First-principles data

According to HSE06-D3(BJ)//r2SCAN+rVV10 with a ωB97M-V cluster correction, the etch step (*O)3Si(OCH3) + HF(g) → (*O)2SiF(OCH3) + *OH (HF breaking the Si-O back bond) on hydroxylated (101) face of α-cristobalite (SiO2) bearing 4.9 Q³ silanols per nm² (supercell cross-section 1.63 nm²) (remark: not checked against measurements) has a pre-reaction adsorption energy (negative = favorable) of -0.69 eV and an energy of the product state with respect to the non-interacting reactants of 0.35 eV. According to RPBE//r2SCAN+rVV10, the etch step (*GeH)(*Si)2SiH + HF(g) → (*GeH)(*Si)SiHF + *SiH (HF breaking the Si-Si back bond) on (100) surface of Si0.5Ge0.5 in the 2×1 reconstruction with one H at each end of every dimer (reactant geometry at Si: r(Si–H) = 1.49, r(Si–Si) = 2.35 and 2.36, r(Si–Ge) = 2.46 Å, scissile bond 2.36 Å, A_cell = 1.22 nm²) (remark: not checked against measurements; one random arrangement of the alloy) has a pre-reaction adsorption energy (negative = favorable) of 0.02 eV and an energy of the product state with respect to the non-interacting reactants of -0.21 eV. At the rev-vdW-DF2//r2SCAN+rVV10 level, the reaction PH2C(CH3)3(g) → PHC(CH3)3* + H* (dissociative adsorption) at the two atoms of one dimer (bare Si and bare Si) on clean Si(001)-2×1 (2.36 nm² cell) (remark: not checked against measurements) shows an adsorption energy prior to reaction, negative for binding of -1.60 eV and an overall reaction energy, from the separated reactants to the product of -2.27 eV.